Simulation summary

compound, system, functional, remark, result
a 2-atom Pt cluster on bare RuO2(110), "lowest form found, unreacted with the surface", PBEsol, the same calculation in r2SCAN+rVV10 missed its lab check; the program warned about an electronic state; the slab's magnetism may be an artefact, cluster binding energy per atom with respect to atoms in vacuum (> 0 if bound) 4.51 eV
4-atom Nb cluster on the Al(111) surface, "lowest-energy structure found, unreacted with the surface", PBEsol, the same calculation in r2SCAN+rVV10 missed its lab check; rests on an intact structure that is metastable against reacting with the surface; the program warned about an electronic state, cluster binding energy per atom with respect to atoms in vacuum (> 0 if bound) 6.10 eV
Sn_2/4H-SiC(0001) with each topmost Si atom capped by one H, "lowest-energy structure found, unreacted with the surface", PBEsol, the same calculation in r2SCAN+rVV10 missed its lab check; the program warned about an electronic state, cluster binding energy per atom with respect to atoms in vacuum (> 0 if bound) 1.52 eV
Bi_6 on ML 1T-SnS₂, "lowest-energy structure found, unreacted with the surface", PBEsol, the same calculation in r2SCAN+rVV10 missed its lab check, cluster binding energy per atom with respect to atoms in vacuum (> 0 if bound) 2.52 eV; fragmentation energy into adsorbed clusters of 4 and 2 atoms 1.40 eV; fragmentation energy into adsorbed clusters of 3 and 3 atoms 1.42 eV
Nb3 cluster adsorbed on the bare (100) surface of distorted cubic TaN, "lowest-energy structure found, unreacted with the surface", PBEsol, "the same calculation in r2SCAN+rVV10 missed its lab check; rests on an intact structure that is metastable against reacting with the surface; the program warned about an electronic state; a soft, vacancy-free slab, unlike the real crystal", cluster binding energy per atom with respect to atoms in vacuum (> 0 if bound) 6.20 eV